3C-SiC (F-43m), B on Si's site next to C on Si's site, 3C polytype, charge +1, Cs symmetry
functional: PBEsol at r2SCAN's lattice
remark: the structure may be metastable in r2SCAN
shortest C–C bond length at the defect: 1.519 angstrom
average B–C bond length over 3 bonds to the defect B: 1.632 angstrom

interstitial O atom in the vicinity of the a-HfO2/a-In2O3 interface, 2.5 Å deep in the a-HfO2 layer measured from interface 1, with bonds to 2 Hf and 1 O when charged +2, and to 3 Hf when charged -2
functional: TASK
remark: one site in one model; shallow levels aren't counted; includes a wider rearrangement of the stack; the defect moves or rebonds away from this site; its depth differs with its charge
stable charge state q at E_F = E_V (amorphous In2O3): 2 e
stable charge state at the CBM of amorphous In2O3: -2 e